First-principles data

When orthorhombic BaAl2Te4 in Cccm is calculated with HSE06, the calculated minimum direct band gap is 2.40 eV, the calculated band gap including spin-orbit coupling is 2.03 eV and the calculated minimum vertical band gap in the presence of SOC is 2.31 eV.
When tetragonal Ba5Yb8Zn4O21 in I4/m is calculated with r2SCAN, the mean atoms-in-molecules (AIM) basin volume for Ba is 22.7 Å³, the mean atoms-in-molecules (AIM) basin volume for Yb is 12.0 Å³, the mean atoms-in-molecules (AIM) basin volume for Zn is 9.3 Å³ and the mean atoms-in-molecules (AIM) basin volume for O is 13.2 Å³.
When monoclinic TiTa2W2Mo4 in C2/m is calculated with r2SCAN, the average QTAIM charge of Ti is 1.22 e, the average QTAIM charge of Ta is 0.59 e, the average QTAIM charge of W is -0.55 e and the average QTAIM charge of Mo is -0.32 e.
When tetragonal MnCo2GaC in P4/mmm is calculated with r2SCAN, the DOS at E_F is 0.41 per eV per atom.
When monoclinic C14H13N3O6 in P21 is calculated with r2SCAN+rVV10, the E_f is -0.20 eV/atom.
When tetragonal CaAu2AlSi in I-4m2 is calculated with r2SCAN, the worst-axis resistivity scaling figure of merit ρ_0 × λ is 15.9 ×10⁻¹⁶ Ω m².
When orthorhombic Au2GaAl6 in Immm is calculated with r2SCAN, the intensity reflection coefficient at 450 nm is 59 %, the intensity reflection coefficient at 550 nm is 47 %, the intensity reflection coefficient at 633 nm is 39 % and the intensity reflection coefficient at 650 nm is 38 %.
When monoclinic Gd2TiO5 in P21/c is calculated with r2SCAN, the modulus of elasticity in shear is 37.0 GPa, the modulus of elasticity in tension is 100 GPa, the Poisson's ratio σ is 0.35, the ρ is 6.39 g/cm³, the bulk modulus −V(∂P/∂V) is 105 GPa and the Ranganathan–Ostoja-Starzewski anisotropy index is 5.0.
We ran r2SCAN on tetragonal Cr3GaN in P-4m2 and found that its worst-axis resistivity scaling figure of merit ρ_0 × λ is 40.9 ×10⁻¹⁶ Ω m².
When tetragonal Sr5As3F in I4/mcm is calculated with r2SCAN+rVV10, the F-site V_zz is 0.175 ×10²¹ V/m² and the F-site field-gradient asymmetry parameter is 0.00.
We ran r2SCAN on monoclinic V4Al5 in C2/m and found that its elastic stiffness constant C44 is 131 GPa, its elastic stiffness constant C55 is 91.2 GPa, its elastic stiffness constant C66 is 119 GPa, its elastic stiffness constant C15 is -24.4 GPa, its elastic stiffness constant C25 is 15.9 GPa and its elastic stiffness constant C35 is 25.3 GPa.
We ran r2SCAN on orthorhombic SrPtZn2Ge in Imm2 and found that its Ge NQCC (absolute value) is 24.9 MHz and its maximum germanium nuclear quadrupole resonance (NQR) frequency is 4.15 MHz.
We ran r2SCAN on orthorhombic NdAsS in Pnma and found that its modulus of elasticity in shear is 53.7 GPa, its modulus of elasticity in tension is 132 GPa, its Poisson's ratio σ is 0.23, its ρ is 6.11 g/cm³, its bulk modulus −V(∂P/∂V) is 82.5 GPa and its Ranganathan–Ostoja-Starzewski anisotropy index is 0.37.
When alpha-Zn3P2 in P42/nmc is calculated with r2SCAN shifted to the HSE06 gap, the calculated excess of the optical onset over the energy gap is 0.87 eV, the direct absorption onset at α = 10 μm⁻¹ is 2.57 eV, the linear absorption coefficient (direct transitions, 589 nm) is 1.2 per μm and the theoretical maximum power conversion efficiency of a 0.5 μm thick solar cell from direct absorption is 12.3 %.
When rhombohedral NaTl2Rh3O8 in R3m is calculated with r2SCAN, the n(O 2p) per atom summed over filled states is 4.9 and the band center ε_2p − E_F of occupied O states is -4.13 eV.
When rhombohedral Sc4RuCu2Zn in R-3m is calculated with r2SCAN, the σ_abs/V for a small spherical nanoparticle in water at λ = 400–700 nm is 19 μm²/μm³ and the σ_abs/V for a small spherical nanoparticle in water at λ = 700–1350 nm is 9.9 μm²/μm³.
We ran r2SCAN on monoclinic copper(I) tetrafluoroborate (CuBF4) in P21/c and found that its electron effective mass for density of states calculations is 1.2 m_0, its effective density of states at the conduction band edge at room temperature is 3.2e+19 cm^-3, its energy of the next conduction band above the lowest one is 0.58 eV, its m_h is 38 m_0, its hole DOS mass m_dh is 17 m_0 and its hole effective density of states (Nv) at room temperature is 1.8e+21 cm^-3.
When Sc4AuCBi in Cmcm is calculated with r2SCAN, the C-site V_zz is 0.53 ×10²¹ V/m², the C-site field-gradient asymmetry parameter is 0.51, the Bi-site V_zz is -16.9 ×10²¹ V/m², the Bi-site field-gradient asymmetry parameter is 0.02, the Bi NQCC (absolute value) is 173 MHz and the maximum bismuth nuclear quadrupole resonance (NQR) frequency is 28.8 MHz.
When K2Mo4O13 in P-1 is calculated with r2SCAN, the r²SCAN bandgap excluding SOC is 3.49 eV.
When orthorhombic Mn3VO8 in Cmc21 is calculated with r2SCAN+U shifted to the HSE06 gap, the long-wavelength index of refraction is 2.59, the high-frequency dielectric constant is 6.69, the refractive index n (λ = 589 nm) is 2.87, the Δn (long-wavelength limit) is 0.140, the birefringence Δn at 589 nm is 0.298 and the direct absorption onset at α = 1 μm⁻¹ is 2.29 eV.
When monoclinic CaAu11Ge in C2/m is calculated with r2SCAN, the bare Drude plasma energy is 5.03 eV, the lowest unscreened intraband plasma energy over electric-field directions is 4.70 eV, the plasmonic FOM (−Re ε/Im ε) at 633 nm is 0.83, the percentage of solar radiation absorbed by an opaque slab is 30 %, the VLT (10 nm film) is 34 % and the spectral width of the hyperbolic regime is 0.00 eV.
When LaPdScSe3 in P21/m is calculated with r2SCAN, the Sc NQCC (absolute value) is 4.79 MHz and the maximum scandium nuclear quadrupole resonance (NQR) frequency is 0.925 MHz.
When Ca2RhGa in R3m is calculated with r2SCAN+rVV10, the intraband plasma frequency is 4.42 eV, the root mean square (RMS) electron velocity on the Fermi surface is 5.82 ×10⁵ m/s, the resistivity–mean free path product (ρλ) is 15.5 ×10⁻¹⁶ Ω m², the plasma frequency along the direction where it is lowest is 4.03 eV, the plasma frequency along the direction where it is highest is 4.60 eV and the electrical resistivity times electron mean free path (ρ·λ) for transport along the best axis is 14.9 ×10⁻¹⁶ Ω m².
We ran r2SCAN on monoclinic La2NiPdCu in P21/m and found that its E_f is -0.43 eV/atom.
We ran r2SCAN shifted to the HSE06 gap on monoclinic BaCoS2 in P21/m and found that its long-wavelength index of refraction is 2.59, its high-frequency dielectric constant is 6.70, its refractive index n (λ = 589 nm) is 3.15, its Δn (long-wavelength limit) is 0.350, its birefringence Δn at 589 nm is 0.995 and its direct absorption onset at α = 1 μm⁻¹ is 2.23 eV.
When tetragonal MgNi2Al9 in I41/amd is calculated with r2SCAN, the shortest Ni–Al bond length is 2.50 Å, the nearest-neighbour Al–Al distance is 2.60 Å and the shortest Mg–Al bond length is 3.15 Å.
When trigonal ZnS2O6F2 in P-3 is calculated with r2SCAN+rVV10 shifted to the HSE06 gap, the refractive index perpendicular to the c axis at 589 nm is 1.58 and the n (E ∥ c, λ = 589 nm) is 1.52.
When triclinic C22H14F2 in P-1 is calculated with r2SCAN+rVV10, the calculated minimum direct band gap is 3.18 eV.
When tetragonal Sr2Pd3ZnGa4 in P-4m2 is calculated with r2SCAN, the shortest Pd–Ga bond length is 2.55 Å, the shortest Zn–Ga bond length is 2.56 Å and the shortest Sr–Ga bond length is 3.36 Å.
We ran r2SCAN on orthorhombic FrGaO2 in Ima2 and found that its average QTAIM charge of Fr is 0.85 e, its average QTAIM charge of Ga is 1.94 e and its average QTAIM charge of O is -1.40 e.
We ran r2SCAN on tetragonal Sc4SiTe3 in I4/mmm and found that its real permittivity ε′ at 633 nm is 6.4 and its Im(ε) at 633 nm is 9.7.
We ran r2SCAN on hexagonal BaCo2Ga3Al6 in P6/mmm and found that its bulk modulus is 90 GPa.